DFT results

[ωB97X-D3(BJ)] reaction Ru(C2H5)(C5H5)(CO)2 + TiCl₄ → RuCl(C5H5)(CO)2 + Ti(C₂H₅)Cl₃ in the gas phase: distance between the newly bonded Ru and Cl atoms in the first product = 2.37 Å, first-product Mayer bond order for the newly created Ru–Cl bond = 0.89, Hirshfeld charge q(Ru) in the first product = 0.33 e, newly formed Ti–C bond distance in product 2 = 2.01 Å, Mayer bond order (MBO) of the newly formed Ti–C bond in the second product = 1.14, partial atomic charge of titanium in the second product (Hirshfeld method) = 0.44 e